Computed values

tetragonal CdBeO₂ (I4̄2d, tetragonal) | the Wannier-Mott model (on r2SCAN's masses and permittivity) (remark: by the Wannier-Mott model) | computed electron–hole binding energy counted in the optical gap E_opt 0.18 eV